DFT results

Calculations on the gas-phase dissociative ionization e⁻ + Rh(hfac)(C2H4) → Rh(hfac)⁺ + C2H4 + 2 e⁻ (hfac: hexafluoroacetylacetonato) with ωB97M-V//ωB97X-D3(BJ) (remark: not checked against measurements) yield a thermochemical reaction threshold ΔE(0 K) of 9.82 eV.
Calculations on the gas-phase dissociative ionization e⁻ + Ta(NtBu)H3 → Ta(NtBu)H2⁺ + H + 2 e⁻ with B2GP-PLYP-D3(BJ)//ωB97X-D3(BJ) (remark: not checked against measurements) yield a thermochemical reaction threshold ΔE(0 K) of 10.19 eV.
With ωB97M-V//ωB97X-D3(BJ), we obtain for the gas-phase ion-pair dissociation e⁻ + HOI → IO⁺ + H⁻ + e⁻ (remark: not checked against measurements) a thermochemical reaction threshold ΔE(0 K) of 13.19 eV.
Calculations on the gas-phase dissociative ionization e⁻ + SiH(OMe) → SiH⁺ + OCH3 + 2 e⁻ with B2GP-PLYP-D3(BJ)//ωB97X-D3(BJ) (remark: not checked against measurements) yield a thermochemical reaction threshold ΔE(0 K) of 12.50 eV.
Calculations on the gas-phase dissociative electron attachment e⁻ + B2Cl4 → BCl2⁻ + BCl2 (parent molecule: diboron tetrachloride) with B2GP-PLYP-D3(BJ)//ωB97X-D3(BJ) (remark: not checked against measurements) yield a thermochemical reaction threshold ΔE(0 K) of 3.04 eV.
Calculations on the gas-phase dissociative ionization e⁻ + SiEt2Cl2 → SiEtCl2⁺ + C2H5 + 2 e⁻ with ωB97M-V//ωB97X-D3(BJ) (remark: not checked against measurements) yield a thermochemical reaction threshold ΔE(0 K) of 10.90 eV.
Calculations on dissociative electron attachment to gas-phase CrO₂Cl₂ yielding CrO₂Cl⁻ + Cl with PBE0-D3(BJ)//ωB97X-D3(BJ) (remark: not checked against measurements; the double hybrid and the other functionals disagree) yield a thermochemical reaction threshold ΔE(0 K) of -0.60 eV.
Calculations on the gas-phase dissociative electron attachment e⁻ + SiMe(OEt)2 → SiMe(OEt)⁻ + OEt with ωB97M-V//ωB97X-D3(BJ) (remark: not checked against measurements; a structure keeps a stray imaginary mode) yield a thermochemical reaction threshold ΔE(0 K) of 3.13 eV.
With B2GP-PLYP-D3(BJ)//ωB97X-D3(BJ), we obtain for the gas-phase ion-pair formation e⁻ + SnMe3(OMe) → SnMe2(OMe)⁺ + CH3⁻ + e⁻ (remark: not checked against measurements) a thermochemical reaction threshold ΔE(0 K) of 9.39 eV.
With PBE0-D3(BJ)//ωB97X-D3(BJ), we obtain for e + SnH₂(C2H3) → SnH₂ + C₂H₃⁻ (dissociative attachment, gas phase) (remark: not checked against measurements) a thermochemical reaction threshold ΔE(0 K) of 1.57 eV.
Calculations on the gas-phase ion-pair formation e⁻ + PH2(iPr) → PH2⁻ + iPr⁺ + e⁻ with ωB97M-V//ωB97X-D3(BJ) (remark: not checked against measurements) yield a thermochemical reaction threshold ΔE(0 K) of 8.86 eV.
Calculations on dissociative electron attachment to gas-phase CCl₃O yielding COCl₂⁻ + Cl (parent molecule: trichloromethoxy radical) with CCSD(T)//ωB97X-D3(BJ) (remark: not checked against measurements) yield a thermochemical reaction threshold ΔE(0 K) of -1.93 eV.
Calculations on Fe(C₂H₄)(CO)₂⁻ formation from gaseous Fe(C₂H₄)(CO)₃ by electron-induced dipolar dissociation with loss of CO⁺ with B2GP-PLYP-D3(BJ)//ωB97X-D3(BJ) (remark: not checked against measurements; a ground state's spin is unsure; spin-contaminated) yield a thermochemical reaction threshold ΔE(0 K) of 14.06 eV.
Calculations on ion-pair dissociation of gaseous MgI into Mg⁺ and I⁻ by electron impact with ωB97M-V//ωB97X-D3(BJ) (remark: not checked against measurements) yield a thermochemical reaction threshold ΔE(0 K) of 6.45 eV.
Calculations on the gas-phase dissociative electron attachment e⁻ + SiMe2(NMe2)2 → SiMe2(NMe2) + NMe2⁻ with ωB97M-V//ωB97X-D3(BJ) (remark: not checked against measurements) yield a thermochemical reaction threshold ΔE(0 K) of 3.70 eV.
With PBE0-D3(BJ)//ωB97X-D3(BJ), we obtain for the gas-phase dissociative electron attachment e⁻ + CCl4 → CCl3 + Cl⁻ (remark: not checked against measurements) a thermochemical reaction threshold ΔE(0 K) of -0.75 eV.
With B2GP-PLYP-D3(BJ)//ωB97X-D3(BJ), we obtain for dissociative electron attachment to gas-phase VCl₂ yielding VCl⁻ + Cl (remark: not checked against measurements) a thermochemical reaction threshold ΔE(0 K) of 3.65 eV.
Calculations on the gas-phase dissociative electron attachment e⁻ + MoCl(OMe) → MoCl⁻ + OCH3 with B2GP-PLYP-D3(BJ)//ωB97X-D3(BJ) (remark: not checked against measurements; a ground state's spin is unsure) yield a thermochemical reaction threshold ΔE(0 K) of 2.59 eV.
With r2SCAN-D4//ωB97X-D3(BJ), we obtain for dissociative electron attachment to gas-phase SeO₃ yielding O⁻ and SeO₂ (remark: not checked against measurements) a thermochemical reaction threshold ΔE(0 K) of 0.74 eV.
Calculations on the gas-phase ion-pair formation e⁻ + HfF2(NH2) → HfF(NH2)⁺ + F⁻ + e⁻ with PBE0-D3(BJ)//ωB97X-D3(BJ) (remark: not checked against measurements) yield a thermochemical reaction threshold ΔE(0 K) of 10.29 eV.
Calculations on the gas-phase dissociative ionization e⁻ + CrO2HEt → CrO2Et⁺ + H + 2 e⁻ with B2GP-PLYP-D3(BJ)//ωB97X-D3(BJ) (remark: not checked against measurements) yield a thermochemical reaction threshold ΔE(0 K) of 11.20 eV.
With PBE0-D3(BJ)//ωB97X-D3(BJ), we obtain for the gas-phase ion-pair formation e⁻ + BMeBr2 → BBr2⁺ + CH3⁻ + e⁻ (remark: not checked against measurements) a thermochemical reaction threshold ΔE(0 K) of 11.65 eV.
With r2SCAN-D4//ωB97X-D3(BJ), we obtain for the gas-phase dissociative electron attachment e⁻ + GaMe2(NSi2H6) → GaMe2 + NSi2H6⁻ (remark: not checked against measurements) a thermochemical reaction threshold ΔE(0 K) of 1.20 eV.
With CCSD(T)//ωB97X-D3(BJ), we obtain for dissociative electron attachment to gas-phase BiF₄ yielding F⁻ and BiF₃ (remark: not checked against measurements) a thermochemical reaction threshold ΔE(0 K) of -2.49 eV.